First-principles data

## P21/c HfO2 with 3.12% of the cations replaced by Ba and 3.12% by W, stress-free, one quasi-random Hf30BaWO64 cell
r2SCAN+rVV10 results
effective coordination number of oxygen: 3.3
mean interatomic distance from O to its bonded neighbors: 2.122 Å

## strontium-doped Hf0.5Zr0.5O2, antipolar orthorhombic phase (Pbca), 6.25% of cation sites doped, 3.12% of oxygen sites vacant as compensation, clamped to the polar phase's (001) plane at +2% biaxial strain, in its own lowest orientation, one quasi-random Hf15Zr15Sr2O62 cell
r2SCAN+rVV10 results
effective coordination number of oxygen: 3.3
mean interatomic distance from O to its bonded neighbors: 2.144 Å

## Zn-substituted polar orthorhombic Hf0.5Zr0.5O2 with Zn on 3.12% of cation sites and 1.56% of the O sites vacant to compensate it, (111) film at +2% biaxial strain, one quasi-random Zr16Hf15ZnO63 cell
r2SCAN+rVV10 results
effective coordination number of oxygen: 3.3
mean interatomic distance from O to its bonded neighbors: 2.143 Å

## P21/c HfO2 with 3.12% of the cations replaced by Mg and 6.25% by Nb, stress-free, one quasi-random Hf29Nb2MgO64 cell
r2SCAN+rVV10 results
effective coordination number of oxygen: 3.4
mean interatomic distance from O to its bonded neighbors: 2.119 Å

## polar orthorhombic (Pca21) Hf0.5Zr0.5O2 with Ba on 6.25% of the cation sites and compensating vacancies on 3.12% of the O sites, (001) film at 0% biaxial strain, one quasi-random Hf15Zr15Ba2O62 cell
r2SCAN+rVV10 results
effective coordination number of oxygen: 3.2
mean interatomic distance from O to its bonded neighbors: 2.133 Å

## antipolar orthorhombic (Pbca) Hf0.5Zr0.5O2 with Sr on 3.12% of the cation sites and compensating vacancies on 1.56% of the O sites, clamped to the polar phase's (111) plane at -1% biaxial strain, in its own lowest orientation, one quasi-random Zr16Hf15SrO63 cell
r2SCAN+rVV10 results
effective coordination number of oxygen: 3.4
mean interatomic distance from O to its bonded neighbors: 2.133 Å

## rock salt Zn0.67Mg0.33O with La on 12.5% of the cation sites and compensating vacancies on 6.25% of the cation sites, stress-free, one quasi-random Zn23Mg16La6O48 cell
r2SCAN+rVV10 results
effective coordination number of oxygen: 4.7
mean interatomic distance from O to its bonded neighbors: 2.114 Å

## Hf0.5Zr0.5O2 (polar orthorhombic, No. 29) doped with Al on 6.25% of cation sites and H on 3.12% of anion sites, stress-free, one quasi-random Hf15Zr15Al2O62H2 cell
r2SCAN+rVV10 results
effective coordination number of oxygen: 3.3
mean interatomic distance from O to its bonded neighbors: 2.113 Å
effective coordination number of hydrogen: 2.7
mean interatomic distance from H to its bonded neighbors: 2.064 Å